{"formula": "amorphous InGaZnO_x (In/Ga/Zn molar ratio 3/2/1)", "case": "Ga atom (neighbours O at 1.88, 1.91, 1.91 and 2.00 Å; H at 1.69 Å; nearest metal Zn at 2.91 Å; 1.69 Å from the defect) at interstitial H (charge -1; as H on metal; nearest metals Ga at 1.7 Å, In at 2.1 Å, In at 2.1 Å, In at 2.9 Å and Ga at 3.2 Å)", "xc": "HSE06 on r²SCAN geometries", "remark": "such values missed their lab check; a learned potential made the glass; usually not the lowest form at this charge", "quadrupole coupling C_Q of ⁷¹Ga [MHz]": -17.0, "field-gradient asymmetry η": 0.40}
{"formula": "amorphous In-Ga-Zn oxide (In:Ga:Zn = 1:4:1)", "case": "Ga atom (neighbours O at 1.84, 1.85 and 1.85 Å; H at 1.54 Å; nearest metal Zn at 2.90 Å; 1.54 Å from the defect) at an O vacancy with one H 2.0 Å away (charge -1; as H on metal; the missing O was bonded to 1 In and 2 Ga; the metals nearest to the vacant site are Ga at 1.5 Å, In at 1.6 Å, Ga at 2.3 Å, Ga at 3.3 Å and Zn at 3.6 Å)", "xc": "HSE06 on r²SCAN geometries", "remark": "such values missed their lab check; a learned potential made the glass; metals trap two of the electrons, and in HSE06 such forms are almost never as stable as charge +1", "quadrupole coupling C_Q of ⁷¹Ga [MHz]": 24.2, "field-gradient asymmetry η": 0.88}
{"formula": "a-In-Ga-O (cation ratio In:Ga = 3:1)", "case": "Ga atom (bonded to 4 O; to 5 O without the defect; 2.29 Å from the defect) at an O vacancy (charge +2; the missing O was bonded to 2 In and 2 Ga; nearest metals Ga at 2.2 Å, Ga at 2.3 Å, In at 2.3 Å, In at 2.4 Å and Ga at 3.6 Å)", "xc": "HSE06 on r²SCAN geometries", "remark": "such values missed their lab check; a learned potential made the glass", "quadrupole coupling C_Q of ⁷¹Ga [MHz]": 22.8}
{"formula": "amorphous InGaZnO_x (In/Ga/Zn molar ratio 1/2/1)", "case": "Ga atom (bonded to 4 O; 3.52 Å from the defect) at an O vacancy (charge 0; the missing O was bonded to 1 In and 3 Ga; nearest metals Ga at 1.4 Å, In at 2.0 Å, Ga at 2.3 Å, Ga at 2.6 Å and Ga at 3.5 Å)", "xc": "LAK on r²SCAN geometries", "remark": "such values missed their lab check; a learned potential made the glass", "quadrupole coupling C_Q of ⁷¹Ga [MHz]": 10.3}
{"formula": "amorphous Ga-Zn oxide (Ga:Zn = 1:1)", "case": "Ga atom (bonded to 4 O at 1.81 to 1.89 Å), defect-free, quenched sample 8", "xc": "r²SCAN with semicore states", "remark": "such values missed their lab check; a learned potential made the glass", "quadrupole coupling C_Q of ⁷¹Ga [MHz]": 16.3}
{"formula": "amorphous InGaZnO_x (In/Ga/Zn molar ratio 2/3/1)", "case": "Ga atom (bonded to 5 O at 1.85 to 2.06 Å), defect-free quenched configuration #5", "xc": "r²SCAN with semicore states", "remark": "such values missed their lab check; a learned potential made the glass", "quadrupole coupling C_Q of ⁷¹Ga [MHz]": -15.5}
{"formula": "amorphous Ga2O3", "case": "Ga atom (bonded to 4 O; 3.36 Å from the defect) at interstitial H (charge -1; as a hydroxyl; nearest metals Ga at 2.5 Å, Ga at 2.5 Å, Ga at 2.7 Å, Ga at 2.9 Å and Ga at 3.1 Å)", "xc": "HSE06 on r²SCAN geometries", "remark": "such values missed their lab check; a learned potential made the glass; metals trap two of the electrons", "quadrupole coupling C_Q of ⁷¹Ga [MHz]": 19.2}
{"formula": "a-In-Ga-O (cation ratio In:Ga = 1:1)", "case": "Ga atom (bonded to 5 O; 2.59 Å from the defect) at interstitial H (charge -1; as a hydroxyl; nearest metals Ga at 2.4 Å, Ga at 2.6 Å, Ga at 2.6 Å, In at 2.7 Å and In at 3.4 Å)", "xc": "HSE06 on r²SCAN geometries", "remark": "such values missed their lab check; a learned potential made the glass; metals trap two of the electrons, and in HSE06 such forms are almost never as stable as charge +1", "quadrupole coupling C_Q of ⁷¹Ga [MHz]": 14.7}
{"formula": "amorphous InGaZnO_x (In/Ga/Zn molar ratio 2/1/1)", "case": "Ga atom (bonded to 5 O; to 4 O without the defect; 3.22 Å from the defect) at an O vacancy (charge +2; the missing O was bonded to 1 In, 2 Ga and 1 Zn; nearest metals In at 1.9 Å, Ga at 2.2 Å, Zn at 2.2 Å, Ga at 2.3 Å and Zn at 2.9 Å)", "xc": "r2SCAN meta-GGA", "remark": "such values missed their lab check; a learned potential made the glass", "quadrupole coupling C_Q of ⁷¹Ga [MHz]": -15.3, "field-gradient asymmetry η": 0.89}
{"formula": "amorphous InGaZnO4 of low density (5.53 g/cm³)", "case": "Ga atom (bonded to 4 O; 3.41 Å from the defect) at an O vacancy holding two H (charge 0; as two H on metals; the missing O was bonded to 3 In and 1 Ga; nearest metals Ga at 1.9 Å, In at 2.3 Å, In at 2.4 Å, In at 2.8 Å and Zn at 3.3 Å)", "xc": "r2SCAN meta-GGA", "remark": "such values missed their lab check; a learned potential made the glass; includes a lasting rearrangement of the glass", "quadrupole coupling C_Q of ⁷¹Ga [MHz]": -11.9, "field-gradient asymmetry η": 0.21}
{"formula": "a-In-Ga-O (cation ratio In:Ga = 1:2)", "case": "Ga atom (neighbours O at 1.87, 1.92, 2.13 and 2.18 Å; H at 1.55 Å; nearest metal Ga at 2.87 Å; 1.55 Å from the defect) at an O vacancy holding one H (charge +1; as H on metal; the missing O was bonded to 2 In and 1 Ga; nearest metals Ga at 1.9 Å, In at 2.7 Å, Ga at 3.0 Å, Ga at 3.2 Å and In at 3.2 Å)", "xc": "HSE06 on r²SCAN geometries", "remark": "such values missed their lab check; a learned potential made the glass", "quadrupole coupling C_Q of ⁷¹Ga [MHz]": -40.7, "field-gradient asymmetry η": 0.47}
{"formula": "a-Ga-Zn-O (cation ratio Ga:Zn = 2:1)", "case": "Ga atom (bonded to 4 O; 2.62 Å from the defect) at interstitial H (charge +1; as a hydroxyl; nearest metals Ga at 2.4 Å, Ga at 2.6 Å, Zn at 2.6 Å, Ga at 2.6 Å and Zn at 3.2 Å)", "xc": "HSE06 on r²SCAN geometries", "remark": "such values missed their lab check; a learned potential made the glass", "quadrupole coupling C_Q of ⁷¹Ga [MHz]": 26.3}
{"formula": "a-In-Ga-O (cation ratio In:Ga = 2:1)", "case": "Ga atom (bonded to 5 O; 3.04 Å from the defect) at interstitial H (charge -1; as H on metal; nearest metals Ga at 1.7 Å, In at 1.9 Å, Ga at 3.0 Å, In at 3.2 Å and In at 3.4 Å)", "xc": "r2SCAN meta-GGA", "remark": "such values missed their lab check; a learned potential made the glass; the structure isn't a minimum in HSE06; usually not the lowest form at this charge", "quadrupole coupling C_Q of ⁷¹Ga [MHz]": -21.7, "field-gradient asymmetry η": 0.87}
{"formula": "a-Ga-Zn-O (cation ratio Ga:Zn = 5:1)", "case": "Ga atom (bonded to 4 O; 3.19 Å from the defect) at an O vacancy holding two H (charge +2; as one H on metal and a hydroxyl; the missing O was bonded to 3 Ga; nearest metals Ga at 1.8 Å, Ga at 2.0 Å, Ga at 2.2 Å, Ga at 3.1 Å and Zn at 3.6 Å)", "xc": "HSE06 on r²SCAN geometries", "remark": "such values missed their lab check; a learned potential made the glass; the sign means little, as η is near 1", "quadrupole coupling C_Q of ⁷¹Ga [MHz]": -18.8}
{"formula": "amorphous InGaZnO_x (In/Ga/Zn molar ratio 1/3/2)", "case": "Ga atom (bonded to 4 O; 3.57 Å from the defect) at an O vacancy with one H 2.5 Å away (charge -1; as H on metal; the missing O was bonded to 2 In, 1 Ga and 1 Zn; the metals nearest to the vacant site are In at 1.8 Å, In at 1.9 Å, Ga at 2.3 Å, Zn at 2.5 Å and Zn at 3.7 Å)", "xc": "r2SCAN meta-GGA", "remark": "such values missed their lab check; a learned potential made the glass; metals trap two of the electrons, and in HSE06 such forms are almost never as stable as charge +1", "quadrupole coupling C_Q of ⁷¹Ga [MHz]": -9.8, "field-gradient asymmetry η": 0.89}
{"formula": "a-Ga-Zn-O (cation ratio Ga:Zn = 1:2)", "case": "Ga atom (bonded to 4 O; 2.46 Å from the defect) at an O vacancy holding two H (charge +2; as one H on metal and a hydroxyl; the missing O was bonded to 2 Ga and 1 Zn; nearest metals Ga at 1.9 Å, Ga at 1.9 Å, Ga at 2.9 Å, Zn at 3.0 Å and Zn at 3.3 Å)", "xc": "LAK on r²SCAN geometries", "remark": "such values missed their lab check; a learned potential made the glass", "quadrupole coupling C_Q of ⁷¹Ga [MHz]": -12.2}
{"formula": "amorphous InGaZnO_x (In/Ga/Zn molar ratio 1/3/6)", "case": "Ga atom (bonded to 4 O; 3.77 Å from the defect) at an O vacancy with one H 2.9 Å away (charge -1; as H on metal; the missing O was bonded to 1 Ga and 2 Zn; the metals nearest to the vacant site are Ga at 1.5 Å, Zn at 1.7 Å, Zn at 1.8 Å, Zn at 2.7 Å and Ga at 3.3 Å)", "xc": "r2SCAN meta-GGA", "remark": "such values missed their lab check; a learned potential made the glass; metals trap two of the electrons, and in HSE06 such forms are almost never as stable as charge +1", "quadrupole coupling C_Q of ⁷¹Ga [MHz]": -18.2, "field-gradient asymmetry η": 0.60}
{"formula": "a-In-Ga-O (cation ratio In:Ga = 1:5)", "case": "Ga atom (bonded to 5 O; 2.47 Å from the defect) at interstitial H (charge +1; as a hydroxyl; nearest metals Ga at 2.3 Å, Ga at 2.5 Å, Ga at 2.5 Å, Ga at 2.7 Å and Ga at 3.2 Å)", "xc": "HSE06 on r²SCAN geometries", "remark": "such values missed their lab check; a learned potential made the glass; the sign means little, as η is near 1", "quadrupole coupling C_Q of ⁷¹Ga [MHz]": 16.2}
{"formula": "amorphous InGaZnO_x (In/Ga/Zn molar ratio 5/1/6)", "case": "Ga atom (bonded to 4 O at 1.82 to 1.87 Å), defect-free quenched configuration #7", "xc": "LAK on r²SCAN geometries", "remark": "such values missed their lab check; a learned potential made the glass", "quadrupole coupling C_Q of ⁷¹Ga [MHz]": -6.3}
{"formula": "amorphous InGaZnO_x (In/Ga/Zn molar ratio 3/1/1)", "case": "Ga atom (with a share of the trapped electrons; neighbours O at 1.93, 1.94 and 2.00 Å; nearest metal In at 2.66 Å; 2.24 Å from the defect) at an O vacancy holding one H (charge -1; as H on metal; the missing O was bonded to 2 In and 1 Ga; nearest metals In at 2.0 Å, Ga at 2.2 Å, In at 2.3 Å, In at 3.4 Å and Ga at 3.6 Å)", "xc": "LAK on r²SCAN geometries", "remark": "such values missed their lab check; a learned potential made the glass; metals trap two of the electrons, and in HSE06 such forms are almost never as stable as charge +1", "quadrupole coupling C_Q of ⁷¹Ga [MHz]": 15.5, "field-gradient asymmetry η": 0.16}
{"formula": "amorphous In-Ga-Zn oxide (In:Ga:Zn = 3:1:2)", "case": "Ga atom (bonded to 5 O; to 4 O without the defect; 2.88 Å from the defect) at interstitial H (charge -1; as a hydroxyl; nearest metals Zn at 2.4 Å, Zn at 2.5 Å, Ga at 2.9 Å, Ga at 3.2 Å and In at 3.3 Å)", "xc": "r2SCAN meta-GGA", "remark": "such values missed their lab check; a learned potential made the glass; it may ionize in a larger cell; metals trap two of the electrons, and in HSE06 such forms are almost never as stable as charge +1; includes a lasting rearrangement of the glass", "quadrupole coupling C_Q of ⁷¹Ga [MHz]": 5.2, "field-gradient asymmetry η": 0.12}
{"formula": "amorphous Ga-Zn oxide (Ga:Zn = 1:5)", "case": "Ga atom (bonded to 4 O; 3.29 Å from the defect) at an O vacancy holding two H (charge 0; as two H on metals; the missing O was bonded to 4 Zn; nearest metals Zn at 2.0 Å, Zn at 2.1 Å, Zn at 2.4 Å, Zn at 2.8 Å and Zn at 2.9 Å)", "xc": "LAK on r²SCAN geometries", "remark": "such values missed their lab check; a learned potential made the glass; includes a lasting rearrangement of the glass", "quadrupole coupling C_Q of ⁷¹Ga [MHz]": -17.7}